{"compound": "cotunnite (lead chloride)", "space_group": "Pnma", "method": "r2SCAN, of the electrons alone, at long wavelengths", "birefringence Δn": 0.058, "optical refractive index": 2.172, "experiment": "refractive index = 2.2172 (cotunnite, at 589 nm)"}
{"compound": "trigonal CaAs₂O₆", "space_group": "P3̄1m", "method": "r2SCAN, of the electrons alone", "birefringence Δn": 0.170, "optical refractive index": 1.832, "experiment": "refractive index = 1.629 (at 589 nm, least principal value)"}